| Compound | Symmetry | Case | Method | Remark | Result |
|---|---|---|---|---|---|
| bare GaAs(110) | - | surface Ga atom (bonded to 3 As, and to O of the adsorbate; 0.5 Å below the adsorbate-free surface's top heavy atom) beside intact adsorbed acetic acid, coverage 0.74 per nm² | r2SCAN+rVV10 | - | shortest Ga-As bond distance 2.44 Å; longest Ga–As bond 2.45 Å; bond length between surface Ga and adsorbate O 2.04 Å |
| NiCl2(10-14) | - | reaction Ni(acac)* + Cl* → Ni vacancy + NiCl(acac)(g) at a top Ni atom (originally bonded to 5 Cl), 1.44 nm² cell | rev-vdW-DF2//r2SCAN+rVV10 | not checked against measurements | energy cost of releasing the etch product from the surface into the gas phase 2.31 eV |
| the gas-phase dissociative electron attachment e⁻ + AlH2(OiPr) → AlH2 + OiPr⁻ | - | - | ωB97M-V//ωB97X-D3(BJ) | not checked against measurements | thermodynamic threshold (T = 0 K) 3.32 eV |
| the reaction CH3CCHC(CH2)O* → CH3CCHCCH2* + O* on Al/Co-terminated CoAl(110) | - | - | r2SCAN+rVV10//rev-vdW-DF2 | not checked against measurements; the slab's lower magnetic state isn't used | ΔE of reaction with adsorbates at infinite separation -0.66 eV |
| wurtzite AlN | P63mc | C(Al), charge 0, spin 1/2, about Cs symmetry, nucleus: Al with 4 N at 1.87 to 1.94 Å, 2.62 Å from the atom with the most spin, mean of 2 alike | PBEsol on HSE06 geometries | the isotropic part lacks core polarization | ²⁷Al isotropic hyperfine coupling constant 42.6 MHz; axial hyperfine coupling constant b of ²⁷Al with A∥ = a + 2b 2.26 MHz |
| amorphous In-Zn oxide (In:Zn = 2:1) | - | Zn atom (neighbours O at 2.04, 2.04, 2.06, 2.25 and 2.30 Å; nearest metal In at 3.01 Å; 2.76 Å from the defect) at interstitial H (charge +1; as a hydroxyl; nearest metals Zn at 2.4 Å, In at 2.7 Å, In at 2.7 Å, Zn at 2.8 Å and In at 2.9 Å) | HSE06 ΔSCF on r2SCAN geometries | not checked against measurements; a learned potential made the glass; includes a lasting rearrangement of the glass; without the cell's charged background, about 0.2 eV higher per unit of positive charge | Zn 2p chemical shift in binding energy, referenced to the average of all Zn sites in the defect-free film 0.31 eV |
| β-Si3N4(0001) with 6.0 NH2 and 6.0 NH per nm² | - | etch step (*N)2GeF2 + H2O(g) → (*N)GeF2(OH) + *NH (H2O breaking the Ge-N back bond; once the site has reacted with 1 HF; Ge in place of the reacting Si atom; the site also has a dative bond to *NH2), 1.50 nm² cell | r2SCAN+rVV10 | this method missed its lab check on barriers; a higher saddle may lie on the way | activation energy from the adsorbed state 1.16 eV; E(TS) − E(separated reactants) 0.49 eV; reverse barrier 0.88 eV |
| methylated amorphous SiO2 (a model of SiOCH), with 2.8 Si-CH3 and 1.4 OH per nm² | - | reaction O-H* + Ru(tmm)(CO)3 → O-Ru(CO)3(tmm·H)* (Ru(tmm)(CO)3 = tricarbonyl(trimethylenemethane)ruthenium) at a full inhibitor layer of bis(dimethylamino)dimethylsilane (bound by SiMe2(NMe2)2 + H* → SiC4H12N* + C2H7N; 0.7 per nm²), 1.45 nm² cell | r2SCAN+rVV10 | not checked against measurements; one patch of a glass that a learned potential made; the slab may have a lower form | apparent barrier (transition state vs. separated reactants) 1.26 eV; activation barrier from the adsorbed state 1.85 eV; shift of the transition-state energy by the inhibitor, inhibited less uninhibited surface, each at its best site 0.81 eV; energy change of reaction from isolated reactants to adsorbed products 0.37 eV |
| β-ZrF4(-111) | - | reaction ZrBr2* + 2 F* → Zr vacancy + ZrF2Br2(g) at a top Zr atom (originally bonded to 6 F), 1.80 nm² cell | RPBE//r2SCAN+rVV10 | not checked against measurements; a state may be metastable | energy cost of releasing the etch product from the surface into the gas phase -0.24 eV |
| H-terminated Si(111) except at the reaction site | - | reaction SnH4(g) → SnH3* + H* (dissociative adsorption) at two neighbouring top atoms (bare Si and bare Si), 1.15 nm² cell | r2SCAN+rVV10 | - | Sn-Si bond length of the newly formed bond in the product 2.58 Å; H-Si bond length of the newly formed bond in the product 1.50 Å |
| reaction Ru(tmm)(CO)3* → Ru(tmm)(CO)2* + CO* on Ru/Si-terminated CsCl-type RuSi(110) | - | tmm: trimethylenemethane | rev-vdW-DF2 | this method puts whole depositions too far uphill | ΔE of reaction with adsorbates at infinite separation -2.39 eV |
| gas-phase dissociative ionization e⁻ + Al(vinyl)Cl2 → AlCl2 + C2H3⁺ + 2 e⁻ | - | - | CCSD(T)//ωB97X-D3(BJ) | not checked against measurements | thermodynamic threshold (T = 0 K) 12.57 eV |